Cl substituting for Te (site 1 of 2) in Sn2S3Te in P1 (1 in 4) was studied in HSE06+D3(BJ), where its average DOS within approximately ±0.4 eV of the Fermi level equals 0.157 states/eV per atom.